Y₂HfS₅ (Pnma, #62); HSE; calculated band-gap energy 2.0 eV
mercury(II) metavanadate (Ccce, #68); r2SCAN+rVV10; crystal density 5.86 g/cc; decomposition energy (negative if stable) 157 meV per atom; energy of cohesion 5.02 eV per atom
Y₃TaN₄ (C2/m, #12); r²SCAN; bulk elastic modulus 206 GPa
NaSiB (P6₃/mmc, #194), (0001) slab; r²SCAN; work function φ 1.9 eV